Computed values

## CeFe4Al8 (I4/mmm, no. 139)
DFT-r2SCAN results
total magnetic moment per atom: 0.02 μB/atom

## Rb2UNp2Te6 (C2/m, no. 12)
r²SCAN+rVV10 results
total magnetic moment per atom: 0.91 μB/atom